- magnesium pyrovanadate (C2/m), -1.5% biaxial strain in the (100) plane: LDA calculated bandgap 2.56 eV